crystal; system; method; force pulling the Mo back (at 14.05 fs) [eV/Å]; force pulling the Mo back (at 30.96 fs) [eV/Å]; force pulling the Mo back (at 46.84 fs) [eV/Å]; force pulling the Mo back (at 67.02 fs) [eV/Å]; force pulling the Mo back (at 88.89 fs) [eV/Å]; force pulling the Mo back (at 115.78 fs) [eV/Å]
clean (100)-oriented molybdenum surface; recoil ejection of Mo from the surface, kick 25° from the outward normal at a random open azimuth to the Mo atom, which has 9 Mo-Mo bonds to the surface and is outermost, 0.79 nm² cell at 0 K, one trajectory after a recoil of 8.699 eV; r2SCAN molecular dynamics; 3.56; 2.16; 1.96; 1.65; 1.39; 1.15